Computed values

## (001)-oriented perovskite-type CdGeO3 surface, d_slab = 10.5 Å
r²SCAN results
E_vac − E_VBM: 6.8 eV

## (110)-oriented Al2GeS surface (I-42d), d_slab = 9.9 Å
LDA results
E_vac − E_VBM: 5.1 eV

## (010)-oriented double perovskite La2CoMnO6 surface (P21/c), d_slab = 10.8 Å
HSE results
E_vac − E_VBM: 6.2 eV

## (100)-oriented Li2CN2 surface (I4/mmm), d_slab = 5.5 Å
LDA results
E_vac − E_VBM: 5.1 eV

## Fr2MoOCl5 (I4mm), (100) surface, 3.6 Å film
r²SCAN results
E_vac − E_VBM: 5.7 eV

## ordered Sb2S0.5Se0.5Te2 (Cm), two-dimensional (2D) nanosheet, 1L
r2SCAN+D3(BJ) results
remark: doubtful
E_vac − E_VBM: 5.0 eV

## (100)-oriented Ga3N2P surface (Imm2), d_slab = 6.8 Å
r2SCAN+D3(BJ) results
E_vac − E_VBM: 5.6 eV

## PbS2, thin (010)-oriented layer, ≈10 Å thick, Pb → Mn substitution at the outermost Pb sites
HSE results
E_vac − E_VBM: 5.1 eV